With r²SCAN+SOC, we obtain for GdInTeSe (R3m, no. 160) an orbital moment μL of Gd with magnetisation parallel to [2 1 −4] of 0.025 μ_B.
With r²SCAN+SOC, we obtain for HfCrIn5 (P4/mmm, no. 123) a Cr orbital moment for magnetization along the a axis of -0.006 μ_B.
With r²SCAN+SOC, we obtain for Y2VZnN (P4/mmm, no. 123) an Y orbital moment for magnetization along the c axis of -0.001 μ_B and an Y orbital moment for magnetization along the a axis of -0.003 μ_B.
Calculations on HfNbMn4 (P-3m1) with r²SCAN+SOC yield an orbital moment μL of Hf with magnetisation parallel to [2 4 −3] of -0.013 μ_B, an orbital moment μL of Nb with magnetisation parallel to [2 4 −3] of 0.006 μ_B, a Hf orbital moment for magnetization along the a axis of -0.019 μ_B and a Nb orbital moment for magnetization along the a axis of -0.005 μ_B.
Calculations on CrAl (P4/nmm) with r²SCAN+SOC yield a Cr orbital moment for magnetization along the c axis of -0.005 μ_B and a Cr orbital moment for magnetization along the a axis of -0.003 μ_B.
With r²SCAN+SOC, we obtain for Zr6FeSe2 (P-62m, no. 189) a Fe orbital moment for magnetization along the c axis of 0.065 μ_B and an orbital moment μL of Fe with magnetisation parallel to [210] of 0.036 μ_B.
Calculations on CoRh2Pt5 (Fmmm) with r²SCAN+SOC yield a μ_orb of Co (spins ∥ b) of 0.065 μ_B, a μ_orb of Rh (spins ∥ b) of 0.064 μ_B, a Co orbital moment for magnetization along the c axis of 0.077 μ_B and a Rh orbital moment for magnetization along the c axis of 0.043 μ_B.
Calculations on antiperovskite Mn3RhN (Pm-3m, no. 221) with r²SCAN+SOC yield a Mn orbital moment for magnetization along the c axis of 0.014 μ_B, a Rh orbital moment for magnetization along the c axis of 0.017 μ_B and a Mn orbital moment for magnetization along the a axis of 0.013 μ_B.
Calculations on Ti3Fe (Cmcm, no. 63) with r²SCAN+SOC yield a μ_orb of Fe (spins ∥ b) of 0.025 μ_B and a Fe orbital moment for magnetization along the c axis of 0.026 μ_B.
Calculations on iron(III) tantalate (FeTaO4) (C2/m, no. 12) with r²SCAN+SOC yield an orbital moment of Fe with magnetisation in the [1 0 −0.89] direction of 0.014 μ_B and an orbital moment of Fe with magnetisation in the [0.36 0.17 1] direction of 0.011 μ_B.
With r²SCAN+SOC, we obtain for NbCo2Ni (R-3m) a Co orbital moment for magnetization along the c axis of 0.028 μ_B and a Co orbital moment for magnetization along the a axis of 0.029 μ_B.
With r²SCAN+SOC, we obtain for TiV3Fe4 (P4/mmm, no. 123) a Ti orbital moment for magnetization along the c axis of -0.023 μ_B and a Ti orbital moment for magnetization along the a axis of -0.022 μ_B.
With r²SCAN+SOC, we obtain for Co3InB (Pm-3m) a Co orbital moment for magnetization along the c axis of 0.028 μ_B, a B orbital moment for magnetization along the c axis of -0.003 μ_B and a B orbital moment for magnetization along the a axis of 0.001 μ_B.
Calculations on lepidocrocite (iron(III) oxide-hydroxide) (Cmcm, no. 63) with r²SCAN+SOC yield a Fe orbital moment for magnetization along the a axis of 0.017 μ_B and an orbital moment μL of Fe with magnetisation parallel to [0 3 −2] of 0.017 μ_B.
With r²SCAN+SOC, we obtain for Co3Pt (Cmmm, no. 65) a Pt orbital moment for magnetization along the a axis of 0.086 μ_B and a Pt orbital moment for magnetization along the c axis of 0.086 μ_B.
Calculations on Mo2CrGe (P42/mmc) with r²SCAN+SOC yield a Cr orbital moment for magnetization along the c axis of 0.005 μ_B and a Cr orbital moment for magnetization along the a axis of 0.000 μ_B.
With r²SCAN+SOC, we obtain for Hf2V3Mn (R-3m) a Mn orbital moment for magnetization along the c axis of -0.017 μ_B, a Hf orbital moment for magnetization along the a axis of 0.012 μ_B and a V orbital moment for magnetization along the a axis of -0.061 μ_B.
Calculations on CuCrZrSe4 (Imma, no. 74) with r²SCAN+SOC yield a μ_orb of Cr (spins ∥ b) of 0.004 μ_B and a Cr orbital moment for magnetization along the a axis of 0.004 μ_B.
With r²SCAN+SOC, we obtain for FePd6Cu2 (C2/m, no. 12) an orbital moment of Fe with magnetisation in the [1 0 0.44] direction of 0.058 μ_B, an orbital moment of Cu with magnetisation in the [1 0 0.44] direction of 0.003 μ_B and a μ_orb of Fe (spins ∥ b) of 0.064 μ_B.
Calculations on C12H8MnN2Se3Sn (P-1, no. 2) with r²SCAN+SOC yield an orbital moment of Mn with magnetisation in the [0.12 0.56 1] direction of 0.011 μ_B and an orbital moment of Mn with magnetisation in the [1 −0.28 0.48] direction of 0.010 μ_B.
With r²SCAN+SOC, we obtain for VCrB4 (Immm, no. 71) a Cr orbital moment for magnetization along the a axis of -0.018 μ_B and a μ_orb of Cr (spins ∥ b) of -0.019 μ_B.
With r²SCAN+SOC, we obtain for Cr4SnGeC2 (P-6m2, no. 187) a Ge orbital moment for magnetization along the c axis of 0.004 μ_B and a Ge orbital moment for magnetization along the a axis of 0.000 μ_B.
Calculations on FeRh2Cu (P4/mmm, no. 123) with r²SCAN+SOC yield a Fe orbital moment for magnetization along the c axis of 0.064 μ_B, a Rh orbital moment for magnetization along the c axis of 0.055 μ_B, a Fe orbital moment for magnetization along the a axis of 0.056 μ_B, a Rh orbital moment for magnetization along the a axis of 0.059 μ_B and a Cu orbital moment for magnetization along the a axis of 0.000 μ_B.
Calculations on VFe2Ni6 (C2/m) with r²SCAN+SOC yield a μ_orb of Fe (spins ∥ b) of 0.051 μ_B, an orbital moment of V with magnetisation in the [1 0 0.32] direction of -0.014 μ_B and an orbital moment of Fe with magnetisation in the [1 0 0.32] direction of 0.052 μ_B.